Simulation summary

calcium cadmium zinc sulfide (CaCdZn6S8) in P-42m
functional: revPBE
remark: doubtful: it includes the strain energy of another functional's geometry
ΔH_f: -0.86 eV atom⁻¹

intermetallic NbW2Mo2 in Cm, biaxial ε_∥ = +2.4%, (001) plane
functional: PET-MAD-S 1.6 (machine-learned potential)
atomic volume: 16.7 Å3/atom